With transition-state theory on HSE06-D3(BJ)//r2SCAN+rVV10 with a CCSD(T) cluster correction, we obtain for the reaction O-SiH2(NEt2)* + NH2 → O-SiH2(NEtCHMe)* + NH3 (hydrogen abstraction by a radical; following O-H* + SiH2(NEt2)2 → O-SiH2(NEt2)* + HNEt2; the grafted Si is bonded to one O of the surface) on hydroxylated α-cristobalite SiO$_{2}$(101) (single silanols, 4.9 OH/nm²) (periodic cell with a 1.63 nm² cross section) (remark: not checked against measurements; depends by tenths of an eV on whether the radical is hydrogen-bonded; depends on whether the radical takes a hydrogen bond) a log10 of the rate constant (s⁻¹) for reaction from the adsorbed state at 300 °C of 8.2 and a log10 of the rate constant (s⁻¹) for reaction from the adsorbed state at 400 °C of 9.0. Calculations on the reaction N-H* + Y(MeCp)3 → N-Y(MeCp)2* + MeCpH (first ligand exchange) on β-Si$_{3}$N$_{4}$(0001) surface with 6.0 NH$_{2}$/nm² and 6.0 NH/nm² (periodic cell with a 1.50 nm² cross section) with transition-state theory on rev-vdW-DF2//r2SCAN+rVV10 (remark: r2SCAN+rVV10 missed its lab check on barriers) yield a log10 of the rate constant (s⁻¹) for reaction from the adsorbed state at 100 °C of -8.4, a log10 of the rate constant (s⁻¹) for reaction from the adsorbed state at 200 °C of -4.0, a log10 of the rate constant (s⁻¹) for reaction from the adsorbed state at 300 °C of -1.1 and a log10 of the rate constant (s⁻¹) for reaction from the adsorbed state at 400 °C of 0.9.